DFT results

At the HSEsol+SOC level, the Pt₂Mo (100) surface (Immm) (5.5 Å film) shows a calculated energy band gap of 0.00 eV.
At the r2SCAN meta-GGA level, the NiRhY₃ (010) surface (P2₁/m) (11.8 Å film) shows a calculated energy band gap of 0.00 eV.